Computed values

Compound, Symmetry, Functional, Spectral width of the hyperbolic regime [eV], avg. Im ε_inter for λ from 800 to 2500 nm
SrCaIr2N2, P-4m2, r²SCAN, 0.57, 17
Y2Ni4InGe3, "P-4m2, No. 115", r²SCAN, 0.00, 25
In2SnSiP4, "Fmm2, No. 42", r²SCAN, 0.02, 7.6
Y2NiPt3Al2, P3m1, r²SCAN, 0.00, 37
ScCuIn2, I4/mmm, r²SCAN, 0.00, 40
SrCaIrSi, "R3m, No. 160", r²SCAN+rVV10, 0.14, 16
Pd2Al13, "P-1, No. 2", r²SCAN, 0.00, 88
Pd2Ag2Ga7, C2/m, r²SCAN, 0.00, 65
MgAg2Ga, "P4/mmm, No. 123", r²SCAN, 0.00, 39
CaCo2B6, "Immm, No. 71", r²SCAN, 0.00, 29
BaPd6In12, "R-3m, No. 166", r²SCAN, 0.00, 58
Zr2AuZn, "P4/mmm, No. 123", r²SCAN, 0.00, 31
Ca3Zn9Ge2, "Immm, No. 71", r²SCAN, 0.00, 48
Ta2Nb5Ga, "I4/mmm, No. 139", r²SCAN, 0.00, 59
Sr2Ni4SnSb3, "P-4m2, No. 115", r²SCAN, 0.00, 24
NiCuAl, "Pnma, No. 62", r²SCAN, 0.00, 30
Y3NiPd, "C2/m, No. 12", r²SCAN, 0.00, 39
SrAg2Zn10, "Fmmm, No. 69", r²SCAN, 0.00, 54
InGaSn, "Fmmm, No. 69", r²SCAN, 0.00, 93
LaPtCuIn2, "P4/nmm, No. 129", r²SCAN, 0.00, 33
MoCrRh6, "P4/mmm, No. 123", r²SCAN, 0.00, 68
RhCu2, "P-3m1, No. 164", r²SCAN, 0.00, 46
Ca3Pd8In, R3m, r²SCAN, 0.00, 50
Mg3Hf2NbN6, "C2/m, No. 12", r²SCAN, 0.33, 0.99